Computed values

Calculations on 2H-SiGe(11-20) (d_slab = 7.8 Å, hydrogen termination) with DFT (PBEsol) yield an E_vac − E_CBM of 3.15 eV.